Task: estimate the OFR2 result for the point defect B_{C} (site 3 of 3) in Ta6C3N (No. 146) (1/12 substitution) (remark: doubtful: it includes the strain energy of another functional's geometry).
Answer: substitutional energy 0.5 eV